Simulation summary

Formula & Symmetry & System & Functional & Surface energy [J/m²] \\
\hline
Zr$_{2}$VRe$_{3}$ intermetallic & #194 & (10$\bar{1}$0)-oriented surface & r²SCAN & 2.95 \\
Pb$_{5}$Bi$_{3}$ intermetallic & #38 & (122)-oriented surface & r²SCAN+rVV10 & 0.41 \\
terbium nickel germanide (TbNi₂Ge₂) & No. 139 & (001) facet, no spin & r²SCAN & 1.52 \\
ordered AlSb$_{0.5}$P$_{0.5}$ & #115 & (110)-oriented surface & r²SCAN+rVV10 & 1.04 \\
LaCuTeSe & P21/c & (110) surface & r²SCAN+rVV10 & 0.69 \\
Mn2CoAl & F-43m & (311) surface & r²SCAN & 2.32 \\
Ti3Ge & I-4 & (210) surface & DFT-LDA & 2.09 \\
KNaGdNbO5 & P4/nmm & (001) surface & r²SCAN & 0.64 \\